formula; system; method; remark; Arrhenius activation energy at 250 °C, relative to the adsorbed state [eV]; log k (base 10, k in s⁻¹) for the surface reaction from the adsorbed state at 250 °C; lg(k_rev/s⁻¹), T = 250 °C; log10 of the reaction probability at 250 °C
a-Si3N4 surface bearing 4.3 NH2 groups and 4.3 NH groups per nm²; reaction N-H* + SiMe(NMe2)3 → N-SiMe(NMe2)2* + HNMe2 (SiMe(NMe2)3 = tris(dimethylamino)(methyl)silane), at a gas pressure of 10 Pa, in a 1.16 nm² simulation cell; transition-state theory on rev-vdW-DF2//r²SCAN+rVV10; "this method missed its lab check on sticking probabilities; its edge-sharing tetrahedra may be unusually reactive; one patch of a glass that a learned potential made; the slab has a lower form"; 1.49; -3.6; -6.1; -16.4